Simulation summary

Calculations on rhombohedral silver magnesium indium bromide AgMgInBr₆ (R3, rhombohedral) with optB86b-vdW yield an E_f of -0.95 eV per atom. With DFT (r2SCAN), we obtain for NaOs2O2Br6 (Immm) a spectral width of the transparent region above the lowest plasmon frequency of 3.08 eV, a width of the energy window where the principal components of Re ε differ in sign of 0.94 eV, a C* of 1, a L* of 64, an a* of 1 and a yellowness (b*) of 1. With DFT-PBEsol, we obtain for tetragonal barium actinium beryllium oxide BaAc₂BeO₅ (I4/mcm, tetragonal) a clamped-ion dielectric permittivity ε(∞) of 4.62, a lowest zone-center optical phonon frequency of 8 cm-1, a highest phonon frequency at Γ with the non-analytical term correction of 735 cm-1 and an average frequency ω_avg of the polar lattice vibrations of 147 cm-1. With DFT (r2SCAN), we obtain for CoNiSb2 (P-3m1) a mass per unit volume of 8.92 g/cm³, a decomposition energy (negative if stable) of 39 meV/atom, a cohesion energy of 3.73 eV per atom and a density of states at the Fermi energy of 0.55 per eV per atom.